DFT results

At the DFT-r2SCAN level, InAlSiSe4 [I-4] shows a density of 4.08 g/cm³, an energy above competing phases of 113 meV/atom and a cohesive energy of 3.59 eV/atom.
According to r²SCAN+rVV10, trigonal ZnInGaS4 [P3m1] has a net magnetic moment of 0.00 μB per atom.
According to PBEsol+DMFT at 600 K with a fixed double counting, paramagnetic, orthorhombic Mn2CoGe2 [Pmma] (double counting: fixed, kelvin: 600) has a paramagnet's gap by DMFT of 0.0 eV, a paramagnet's largest lasting local moment along one axis by DMFT of 3.2 μB and a largest instantaneous local moment along one axis by DMFT of 3.43 μB.
According to DFT-r2SCAN, cubic Cd(CN)2 [P-43m] has a volume of 26.3 Å³ per atom.